Calculations on Li2ZrS3 (C2/m) with HSE06 yield a calculated Eg (direct) of 2.36 eV and a calculated Eg^SOC of 2.28 eV.